Computed values

When the zirconium tungsten nitride ZrW2N4 (Pbcn) (temperature: 300) is calculated with Boltzmann equation in r2SCAN, the mean lattice thermal conductivity at 300 K by the Boltzmann equation in r2SCAN is 24.90 W/(m K), the lattice thermal conductivity in its worst direction at 300 K by the Boltzmann equation in r2SCAN is 9.67 W/(m K), the ratio of the best direction's lattice thermal conductivity to the worst's at 300 K by the Boltzmann equation in r2SCAN is 3.66, the mean width of the phonons, as a share of their frequency, at 300 K by the Boltzmann equation in r2SCAN is 0.30 % and the share of the lattice thermal conductivity that is tunnelling between modes at 300 K by the Boltzmann equation in r2SCAN is 0.78 %.

When the thallium scandium telluride TlSc3Te5 (C2/m) is calculated with HSE06, the calculated least direct gap is 1.23 eV, the calculated band gap with spin-orbit coupling is 0.83 eV, the density is 5.49 g/cm³ and the energy above competing phases is 2 meV/atom.

We ran r2SCAN+rVV10 on Hg2TaNbH2S4 (P-6m2) and found that its volume is 17.6 Å³/atom.

When KAsP2O7 (C2) is calculated with r2SCAN, the formation energy is -2.10 eV/atom.

We ran r2SCAN on Sc3MgO (Pm-3m) and found that its bulk modulus is 90 GPa.

When Sn4GeSe5 (Pnma) is calculated with r2SCAN+rVV10, the bulk modulus is 30 GPa.

When the (103) facet of Zr-Re-Os compound Zr6ReOs2 (I4/mcm) is calculated with r2SCAN, the surface energy is 2.00 J/m2.

We ran r2SCAN+U on the lanthanum molybdenum oxide LaMoO4 (C2/c) and found that its formation energy is -2.87 eV/atom.